DFT results

Pt2SnBi (space group P-6m2), neutral N interstitial, 32-atom cell by HSE06 → electronic density of states near the Fermi level (within about 0.4 eV) 0.332 states/eV per atom
BaNiSb (space group P213) by r2SCAN → electronic density of states near the Fermi level (within about 0.4 eV) 0.605 states/eV per atom